Simulation summary

Crystal  Symmetry  Functional  Result  expt.
GeTe₂Se₂S₆O₁₈F₆  P1̄, triclinic  r²SCAN+D4  crystallographic density Dx 3.10 g/cc; E_hull (compound itself excluded from the hull) 35 meV atom⁻¹  -
CoBO₃  P6₃22, hexagonal  DFT-r2SCAN  crystallographic density Dx 4.93 g/cc; E_hull (compound itself excluded from the hull) 146 meV atom⁻¹; cohesive energy per atom 5.68 eV/atom  -
Be₄MoC₃  P6₃/mmc, hexagonal  DFT-r2SCAN  crystallographic density Dx 4.62 g/cc; E_hull (compound itself excluded from the hull) 3 meV atom⁻¹; cohesive energy per atom 5.72 eV/atom  -
Ba₂AsF  R3̄m, rhombohedral  DFT-r2SCAN  crystallographic density Dx 5.09 g/cc; E_hull (compound itself excluded from the hull) 138 meV atom⁻¹; cohesive energy per atom 4.22 eV/atom  -
GaGeO2N  C2/m  DFT-r2SCAN  crystallographic density Dx 6.01 g/cc; cohesive energy per atom 4.74 eV/atom  -
Pt₇Se₈  P3̄m1, trigonal  rev-vdW-DF2  crystallographic density Dx 11.07 g/cc; E_hull (compound itself excluded from the hull) 30 meV atom⁻¹; Fermi-level density of states 0.46 per eV per atom  -
Ge2N2Te  Cmc21  DFT-r2SCAN  crystallographic density Dx 5.41 g/cc; E_hull (compound itself excluded from the hull) 131 meV atom⁻¹; cohesive energy per atom 3.92 eV/atom  -
FeBe₃O₄  P4̄3m, cubic  r²SCAN+U  crystallographic density Dx 3.71 g/cc; E_hull (compound itself excluded from the hull) 209 meV atom⁻¹  -
NiSr₃O₄  Pmmm, orthorhombic  r²SCAN+U  crystallographic density Dx 5.38 g/cc; E_hull (compound itself excluded from the hull) 36 meV atom⁻¹  -
LaTiCrB6  Imm2  DFT-r2SCAN  crystallographic density Dx 5.47 g/cc; E_hull (compound itself excluded from the hull) 104 meV atom⁻¹; cohesive energy per atom 6.08 eV/atom; Fermi-level density of states 0.26 per eV per atom  -
NiPtO3  R-3  r²SCAN+U  crystallographic density Dx 9.47 g/cc; E_hull (compound itself excluded from the hull) 10 meV atom⁻¹  -
In₃Li₂Ge₃  P3̄m1, trigonal  DFT-PBEsol  crystallographic density Dx 5.26 g/cc; E_hull (compound itself excluded from the hull) 47 meV atom⁻¹; Fermi-level density of states 0.26 per eV per atom  -
RhSmS₃  Pnma, orthorhombic  HSE06+D3  crystallographic density Dx 6.60 g/cc; E_hull (compound itself excluded from the hull) -13 meV atom⁻¹  -
Pt₃HfSc₂  Cmcm, orthorhombic  DFT-r2SCAN  crystallographic density Dx 12.68 g/cc; E_hull (compound itself excluded from the hull) 26 meV atom⁻¹; cohesive energy per atom 6.50 eV/atom; Fermi-level density of states 0.60 per eV per atom  -
Ac2Ge2O7  P212121  DFT-r2SCAN  crystallographic density Dx 6.62 g/cc; E_hull (compound itself excluded from the hull) 22 meV atom⁻¹; cohesive energy per atom 5.96 eV/atom  -
Pt₃Rb₄S₅  P6₃/mcm, hexagonal  DFT-r2SCAN  crystallographic density Dx 5.55 g/cc; cohesive energy per atom 3.87 eV/atom  -
TlAlF4  P4/mmm  rev-vdW-DF2  crystallographic density Dx 5.94 g/cc; E_hull (compound itself excluded from the hull) 7 meV atom⁻¹  density 6.09 g/cm³ (tetragonal)
SnGa₂ZnN₄  I4̄, tetragonal  DFT-r2SCAN  crystallographic density Dx 6.37 g/cc; E_hull (compound itself excluded from the hull) 14 meV atom⁻¹; cohesive energy per atom 4.05 eV/atom  -
V₂CrAlO₈  P1̄, triclinic  r²SCAN+U  crystallographic density Dx 3.90 g/cc; E_hull (compound itself excluded from the hull) 23 meV atom⁻¹  -
Sn₃Li₈Na₄Sb  I4/mmm, tetragonal  DFT-r2SCAN  crystallographic density Dx 3.20 g/cc; E_hull (compound itself excluded from the hull) 31 meV atom⁻¹; cohesive energy per atom 2.25 eV/atom; Fermi-level density of states 0.32 per eV per atom  -
Ba2Al6SnTe12  P4/n  DFT-r2SCAN  crystallographic density Dx 4.69 g/cc; E_hull (compound itself excluded from the hull) 18 meV atom⁻¹; cohesive energy per atom 3.54 eV/atom  -
InRu₃Sc₂  P3̄m1, trigonal  DFT-r2SCAN  crystallographic density Dx 8.62 g/cc; E_hull (compound itself excluded from the hull) 37 meV atom⁻¹; cohesive energy per atom 5.31 eV/atom; Fermi-level density of states 0.77 per eV per atom  -
GeC₃Cl  R32, rhombohedral  DFT-r2SCAN  crystallographic density Dx 2.61 g/cc; E_hull (compound itself excluded from the hull) 20 meV atom⁻¹; cohesive energy per atom 5.85 eV/atom; Fermi-level density of states 0.03 per eV per atom  -
ordered Sr₀.₅Ca₀.₅O  R3̄m, rhombohedral  DFT-r2SCAN  crystallographic density Dx 4.30 g/cc; E_hull (compound itself excluded from the hull) 28 meV atom⁻¹; cohesive energy per atom 5.46 eV/atom  -
Mn2GeO6  P42/mnm  r²SCAN+U  crystallographic density Dx 5.53 g/cc; E_hull (compound itself excluded from the hull) 1 meV atom⁻¹  -
Pt₂LaCa₇  C2, monoclinic  DFT-r2SCAN  crystallographic density Dx 3.62 g/cc; E_hull (compound itself excluded from the hull) 33 meV atom⁻¹; cohesive energy per atom 3.49 eV/atom; Fermi-level density of states 0.68 per eV per atom  -
Re₃V₅Th₂Lu₆B₃₂  Pm, monoclinic  DFT-r2SCAN  crystallographic density Dx 9.12 g/cc; E_hull (compound itself excluded from the hull) 25 meV atom⁻¹; cohesive energy per atom 6.61 eV/atom; Fermi-level density of states 0.03 per eV per atom  -
Ni₅O₆  R3̄m, rhombohedral  DFT-r2SCAN  crystallographic density Dx 6.47 g/cc; E_hull (compound itself excluded from the hull) 123 meV atom⁻¹; cohesive energy per atom 4.69 eV/atom  -
Ag  Pmna, orthorhombic  DFT-r2SCAN  crystallographic density Dx 10.26 g/cc; E_hull (compound itself excluded from the hull) 27 meV atom⁻¹; cohesive energy per atom 2.84 eV/atom; Fermi-level density of states 0.26 per eV per atom  Ag (Fm-3m): density 10.5 g/cm³ (bulk), cohesive energy 284 kJ/mol (heat of sublimation)
Lu3NbOs4  Im-3m  r²SCAN+rVV10  crystallographic density Dx 16.48 g/cc; E_hull (compound itself excluded from the hull) 106 meV atom⁻¹; cohesive energy per atom 7.14 eV/atom; Fermi-level density of states 0.54 per eV per atom  -
LaSeS  P4bm, tetragonal  DFT-r2SCAN  crystallographic density Dx 5.63 g/cc; E_hull (compound itself excluded from the hull) -10 meV atom⁻¹; cohesive energy per atom 5.23 eV/atom  -
Pt₂SiS₆  P3̄1m, trigonal  r²SCAN+rVV10  crystallographic density Dx 5.94 g/cc; E_hull (compound itself excluded from the hull) -22 meV atom⁻¹; cohesive energy per atom 4.52 eV/atom  -